Formula	Symmetry	System	Method	Remark	Result	measured
KGaHg2	F-43m	-	LDA	-	electronic density of states near the Fermi level (within about 0.2 eV) 0.432 states/eV per atom; mean Fermi velocity ⟨vF⟩ 8.646 10⁵ m/s	-
Al₂NiCu	Fm3̄m	-	PBE	-	electronic density of states near the Fermi level (within about 0.2 eV) 0.234 states/eV per atom; mean Fermi velocity ⟨vF⟩ 10.09 10⁵ m/s; direction-averaged ωp 7.116 eV; ⟨ρλ⟩ (orientational average) 9.898 10⁻¹⁶ Ω m²	-
HfTiGe₂Si₂	F222	under biaxial strain of -2.4% in the (001) plane	r2SCAN	-	electronic density of states near the Fermi level (within about 0.2 eV) 0.326 states/eV per atom; strain energy 16.82 meV/atom; average in-plane stress (σxx + σyy)/2 (tensile > 0) -7.736 GPa	-
In6Sn	C2/m	+1.5% biaxial strain in the (001) plane	PBEsol	doubtful: the k-mesh, or the interpolation on it, may be too coarse	electronic density of states near the Fermi level (within about 0.2 eV) 0.447 states/eV per atom	-
Ta2NbTiSi4	Pmm2	-	PBEsol	-	electronic density of states near the Fermi level (within about 0.2 eV) 0.439 states/eV per atom	-
La₂Ru₂I	P6₃/mmc	-	r2SCAN+rVV10	-	electronic density of states near the Fermi level (within about 0.2 eV) 0.959 states/eV per atom	-
Sn₂GeSi	R3m	-	LDA	-	electronic density of states near the Fermi level (within about 0.2 eV) 0.190 states/eV per atom; mean Fermi velocity ⟨vF⟩ 4.749 10⁵ m/s	-
HfTiV2Si4	Pm	+3% shear strain between [100] and [010]	r2SCAN+rVV10	-	electronic density of states near the Fermi level (within about 0.2 eV) 0.569 states/eV per atom	-
TiNbCo₄Al₂	Pmm2	[001] axis strained uniaxially by +2%	PBEsol	-	electronic density of states near the Fermi level (within about 0.2 eV) 0.974 states/eV per atom; strain energy 2.122 meV/atom; longitudinal stress in uniaxial tension (+) or compression (−) 2.636 GPa	-
Cu	Fm-3m	-	PBEsol	-	electronic density of states near the Fermi level (within about 0.2 eV) 0.296 states/eV per atom; mean Fermi velocity ⟨vF⟩ 10.98 10⁵ m/s; G_VRH 58.57 GPa; VRH-averaged elastic modulus E 157.0 GPa; elastic stiffness constant C11 204.2 GPa; elastic stiffness constant C12 144.4 GPa	shear modulus = 48.3 GPa (fcc), Young's modulus = 123 GPa (fcc), C11 = 168 GPa (fcc, single crystal), C12 = 123.9 GPa (single crystal, 293 K, adiabatic)
Co₂PtPd	Pmmm	-	LAK	-	electronic density of states near the Fermi level (within about 0.2 eV) 0.703 states/eV per atom; mean Fermi velocity ⟨vF⟩ 4.205 10⁵ m/s; spin polarization near the Fermi level -62.46 %; maximum local spin moment 2.198 μ_B	-
Mo₃Cr₃Ga₂	R32	at the lattice parameters of Mo₃Cr₃Si₂	PBE	-	electronic density of states near the Fermi level (within about 0.2 eV) 0.595 states/eV per atom	-
CuIn	R3̄m	at the lattice parameters of AuIn	PBEsol+SOC	-	electronic density of states near the Fermi level (within about 0.2 eV) 0.430 states/eV per atom	-
Ga4Te	P-421c	-	PBEsol	-	electronic density of states near the Fermi level (within about 0.2 eV) 0.439 states/eV per atom	-
TiPtSe₂Te₂	Pm	-	r2SCAN+rVV10	doubtful	electronic density of states near the Fermi level (within about 0.2 eV) 0.130 states/eV per atom	-
AgCu₂Sb	F4̄3m	-	r2SCAN	-	electronic density of states near the Fermi level (within about 0.2 eV) 0.282 states/eV per atom; mean Fermi velocity ⟨vF⟩ 6.490 10⁵ m/s	-
B2 TiFe	-	-	PBE	-	electronic density of states near the Fermi level (within about 0.2 eV) 0.273 states/eV per atom	-
TaW₃	Pm3̄n	-	PBEsol	-	electronic density of states near the Fermi level (within about 0.2 eV) 0.661 states/eV per atom	-
Sn₃C₂Ge	I4̄m2	-	RPBE	doubtful	electronic density of states near the Fermi level (within about 0.2 eV) 0.127 states/eV per atom	-
aluminum (Al)	Fm3̄m	12 GPa	r2SCAN	-	electronic density of states near the Fermi level (within about 0.2 eV) 0.312 states/eV per atom; mean Fermi velocity ⟨vF⟩ 15.77 10⁵ m/s; melting temperature Tm 1848 K	Al (A1, Fm-3m) at ambient pressure: melting point = 660 °C, or 933 K (approximate)
HfPtSe₁₀	-	nanosheet, at the lattice parameters of HfZrSe₁₀	PBE	-	electronic density of states near the Fermi level (within about 0.2 eV) 0.650 states/eV per atom	-
Hf₃VCN₃	Amm2	+1.5% shear, axes [010] and [001]	PBE+rVV10L	-	electronic density of states near the Fermi level (within about 0.2 eV) 0.363 states/eV per atom; spin polarization near the Fermi level 12.09 %; maximum local spin moment 0.968 μ_B	-
HfZr4N5	I4/m	-1% uniaxial strain along [001]	PBEsol	-	electronic density of states near the Fermi level (within about 0.2 eV) 0.312 states/eV per atom; strain energy 2.375 meV/atom; longitudinal stress in uniaxial tension (+) or compression (−) -6.264 GPa	-
platinum monogermanide (PtGe)	P6₃mc	-	rev-vdW-DF2	-	electronic density of states near the Fermi level (within about 0.2 eV) 0.499 states/eV per atom	-
PdCuNiSn	F4̄3m	at the lattice parameters of AgCuNiSn	PBEsol	-	electronic density of states near the Fermi level (within about 0.2 eV) 0.533 states/eV per atom; mean Fermi velocity ⟨vF⟩ 6.713 10⁵ m/s; maximum local spin moment 0.000 μ_B	-
ThNi₂Ge₂	I4/mmm	under biaxial strain of +1.5% in the (001) plane	AM05	-	electronic density of states near the Fermi level (within about 0.2 eV) 0.527 states/eV per atom; strain energy 5.286 meV/atom; average in-plane stress (σxx + σyy)/2 (tensile > 0) 3.374 GPa	-
Ta3W4Ag	Pm	+0.5% uniaxial strain along [010]	r2SCAN	-	electronic density of states near the Fermi level (within about 0.2 eV) 0.676 states/eV per atom	-
Sr₂RuNbO₆	I4/m	-	optB88-vdW	-	electronic density of states near the Fermi level (within about 0.2 eV) 0.364 states/eV per atom; spin polarization near the Fermi level -72.75 %; maximum local spin moment 0.679 μ_B	-
Sc2Ni2N3Br3	P-6m2	on the lattice of Sc2Ni2N3Cl3	LDA	-	electronic density of states near the Fermi level (within about 0.2 eV) 0.323 states/eV per atom; spin polarization near the Fermi level 38.45 %; maximum local spin moment 1.047 μ_B	-
WMoCo₆	P6̄m2	-	r2SCAN	-	electronic density of states near the Fermi level (within about 0.2 eV) 0.606 states/eV per atom; spin polarization near the Fermi level 19.29 %; maximum local spin moment 0.841 μ_B	-
TaCrC₂	R3̄m	-	PBE	-	electronic density of states near the Fermi level (within about 0.2 eV) 0.536 states/eV per atom; mean Fermi velocity ⟨vF⟩ 3.582 10⁵ m/s; spin polarization near the Fermi level 30.59 %; maximum local spin moment 1.695 μ_B	-
Cr₂HfZrN₄	P2/m	-	WC	-	electronic density of states near the Fermi level (within about 0.2 eV) 0.231 states/eV per atom; spin polarization near the Fermi level -81.81 %; maximum local spin moment 2.051 μ_B	-